[r²SCAN+U] AlCoF6Fr (space group Imma): maximum integrated spin magnetization within an atomic sphere = 2.64 μ_B, avg. spin splitting (VBM − 1 eV to VBM) = 0.002 eV, average spin splitting within 1 eV above the conduction band minimum = 0.00 eV, ΔE (lowest non-altermagnetic order minus lowest altermagnetic order) = 0.1 meV per magnetic atom
[r2SCAN] C2CrV (space group R-3m): maximum integrated spin magnetization within an atomic sphere = 1.74 μ_B
[r2SCAN] Gd3O4Br (space group Cmcm): maximum integrated spin magnetization within an atomic sphere = 6.84 μ_B, ΔE (lowest non-altermagnetic order minus lowest altermagnetic order) = -2.4 meV per magnetic atom
[r2SCAN] La12MgFe6 (space group Im-3): maximum integrated spin magnetization within an atomic sphere = 2.34 μ_B
[r2SCAN] Cr8Fe (space group I4/mmm): maximum integrated spin magnetization within an atomic sphere = 2.46 μ_B
[r²SCAN+U] CaTiTa(PO4)3 (space group R3c): maximum integrated spin magnetization within an atomic sphere = 0.70 μ_B, ΔE (lowest non-altermagnetic order minus lowest altermagnetic order) = -0.8 meV per magnetic atom
[r2SCAN] As4FeLa2Ni3 (space group P-4m2): maximum integrated spin magnetization within an atomic sphere = 2.69 μ_B
[r2SCAN] ZrTiZn4 (space group Pmmm): maximum integrated spin magnetization within an atomic sphere = 0.64 μ_B
[r2SCAN] CrNbZr (space group Imma): maximum integrated spin magnetization within an atomic sphere = 2.58 μ_B, ΔE (lowest non-altermagnetic order minus lowest altermagnetic order) = -13 meV per magnetic atom
[r2SCAN] Mn3Sc3Se8 (space group R-3m): maximum integrated spin magnetization within an atomic sphere = 4.24 μ_B
[r2SCAN] Mn4P2Sr (space group Cmmm): maximum integrated spin magnetization within an atomic sphere = 3.50 μ_B
[r2SCAN] B4CrHf (space group Cmmm): maximum integrated spin magnetization within an atomic sphere = 1.20 μ_B
[r2SCAN] EuSi2 (space group I41/amd): maximum integrated spin magnetization within an atomic sphere = 6.73 μ_B
[r2SCAN] Cr2Ni5Rh2 (space group C2/m): maximum integrated spin magnetization within an atomic sphere = 2.49 μ_B
[r²SCAN+U+rVV10] Br5ITl2V (space group Imm2): maximum integrated spin magnetization within an atomic sphere = 1.10 μ_B
[r²SCAN+U] Cl6Cu9O14Se4 (space group P1): maximum integrated spin magnetization within an atomic sphere = 0.71 μ_B
[r2SCAN] Al4Ti2Zr3 (space group C2/m): maximum integrated spin magnetization within an atomic sphere = 0.59 μ_B
[r²SCAN+U] Mn2NbO8Zr (space group Cmmm): maximum integrated spin magnetization within an atomic sphere = 3.06 μ_B
[r2SCAN] As2CoMg2Rh (space group Ibam): maximum integrated spin magnetization within an atomic sphere = 1.31 μ_B
[r²SCAN+U] CuMnO6Rh (space group C2/c): maximum integrated spin magnetization within an atomic sphere = 2.53 μ_B, ΔE (lowest non-altermagnetic order minus lowest altermagnetic order) = -38 meV per magnetic atom
[r2SCAN] Fe2Ta3V (space group P4/mmm): maximum integrated spin magnetization within an atomic sphere = 1.48 μ_B
[r²SCAN+rVV10] Fr2I6Re (space group Fm-3m): maximum integrated spin magnetization within an atomic sphere = 2.13 μ_B
[r²SCAN+rVV10] Fr2MnS4V (space group C2/c): maximum integrated spin magnetization within an atomic sphere = 3.86 μ_B
[r2SCAN] Fe2P2Ti (space group P-3m1): maximum integrated spin magnetization within an atomic sphere = 1.90 μ_B
[r2SCAN] Co4Ga5Mn (space group P4/mmm): maximum integrated spin magnetization within an atomic sphere = 3.18 μ_B
[r2SCAN] Ga6V2Zr3 (space group Pmmn): maximum integrated spin magnetization within an atomic sphere = 1.66 μ_B, avg. spin splitting (VBM − 1 eV to VBM) = 0.044 eV, average spin splitting within 1 eV above the conduction band minimum = 0.075 eV, maximum spin polarisation of the current = 11 %, ΔE (lowest non-altermagnetic order minus lowest altermagnetic order) = 17 meV per magnetic atom
[r2SCAN] Y2RuO6 (space group P21/c): maximum integrated spin magnetization within an atomic sphere = 1.01 μ_B, ΔE (lowest non-altermagnetic order minus lowest altermagnetic order) = -7.4 meV per magnetic atom
[r2SCAN] Fe3GaSc2 (space group R-3m): maximum integrated spin magnetization within an atomic sphere = 2.47 μ_B
[r²SCAN+U] Ba5Gd8Co4O21 (space group I4/m): maximum integrated spin magnetization within an atomic sphere = 6.87 μ_B, ΔE (lowest non-altermagnetic order minus lowest altermagnetic order) = -1.1 meV per magnetic atom
[r²SCAN+U] Cl4ILiNp (space group C2/m): maximum integrated spin magnetization within an atomic sphere = 2.88 μ_B
[r2SCAN] Ca6O8Ru (space group Fm-3m): maximum integrated spin magnetization within an atomic sphere = 1.18 μ_B
[r2SCAN] NaVTcS3 (space group P-1): maximum integrated spin magnetization within an atomic sphere = 1.69 μ_B